Simulation summary

At the LDA level, MnRu (space group No. 221) (remark: doubtful) shows a density of states within about 0.2 eV of the Fermi level of 0.685 states/eV per atom and a mean Fermi velocity of 4.769 10⁵ m/s.
At the r2SCAN+D3(BJ) level, BiSbS3 (space group No. 8) shows a density of 5.623 g/cm³, a mean distance to the nearest neighbour of 2.702 Å, a lattice constant a of 18.80 Å, a lattice constant b of 3.946 Å, a lattice constant c of 13.06 Å and a β of the conventional cell of 128.6 °.
At the PBEsol level, KCrP2O7 (space group No. 5) shows a net magnetic moment of 0.27 μB/atom.
According to PBEsol, ordered Ga0.5Al0.5Sb (space group No. 8) (+1.2% uniaxial deformation along [100]) (remark: doubtful) has a mean electron effective mass of 0.04 m_e.
At the SevenNet-0 (machine-learned potential) level, NbRuCoAl (space group No. 99) (-0.8% equibiaxial strain in (001)) (remark: doubtful: it relaxed to a cell whose proportions differ from the given one's by over 8%) shows an energy relative to the unstrained cell of 0.654 meV/atom and a mean in-plane stress, positive in tension of -0.943 GPa.
According to PET-MAD-S 1.6 (machine-learned potential), Mo3Ag (space group No. 10) (remark: without LO-TO splitting) has a highest zone-center phonon frequency of 254 cm-1.
According to PBEsol, Cs6Cl5Br (space group No. 65) has a volume of 34.4 Å³/atom.
According to optB88-vdW, ordered W0.5Mo0.5Te2 (space group No. 187) (+3% biaxial strain parallel to (0001), zero out-of-plane strain) has an energy relative to the unstrained cell of 21.53 meV/atom and a mean in-plane stress, positive in tension of 3.953 GPa.
At the PBEsol level, SrNiMnAs2 (space group No. 119) shows a formation energy of -0.61 eV/atom.
According to PBEsol, ordered CuIn0.5Ga0.5O2 (space group No. 10) has a computed smallest direct gap of 0.607 eV.
At the r²SCAN level, ordered GeS0.2Te0.8 (space group No. 8) (+2.4% biaxial strain parallel to (001), zero out-of-plane strain) shows a mean distance to the nearest neighbour of 2.704 Å, a shortest distance from Te to its first shell of neighbours of 2.795 Å and a longest distance from Te to its first shell of neighbours of 3.457 Å.
At the PBEsol level, Zn2Ni3O5 (space group No. 166) (antiferromagnetic order between adjacent (11-20) planes) (remark: doubtful: the cell isn't fully relaxed) shows a largest spin moment on one atom of 1.452 μB.
At the PBE+D4 level, defect chalcopyrite zinc indium selenide (+2% equibiaxial strain in (001)) (remark: without LO-TO splitting) shows a highest zone-center phonon frequency of 238 cm-1.
At the PBEsol level, GaAlNAs (space group No. 156) (keeping the GaAlNP lattice) shows a mean distance to the nearest neighbour of 2.023 Å and a mean distance from the As site to its 4 nearest neighbours of 2.324 Å.
According to PET-OMat-S (machine-learned potential), cubic cesium cadmium chloride has a shear modulus (Hill average) of 14.25 GPa, a Young's modulus (Hill average) of 36.72 GPa, a Poisson's ratio (Hill average) of 0.288, a longitudinal speed of sound in a polycrystal of 3.525 km/s, a transverse speed of sound in a polycrystal of 1.923 km/s and an elastic Debye temperature of 204.8 K.
According to PBE, ordered LiTa0.5Nb0.5O3 (space group No. 25) (remark: doubtful) has a hole mass (harmonic mean over directions) of 1.753 m_e.